Na2SiMoN4 (space group I-4) / HSE06 / V/N 13.5 Å³/atom
Sr4 Te3 (space group R-3m, No. 166), uniaxial strain ε = -1.6% along [1-100] / GAM / V/N 43.0 Å³/atom
Ge3 Ni1 Pt5 (space group Amm2, No. 38) / r2SCAN / V/N 14.9 Å³/atom
N2 Nb1 Ti1 (space group P4/mmm, No. 123), (001) biaxial strain, ε = +0.8% / LDA / V/N 10.0 Å³/atom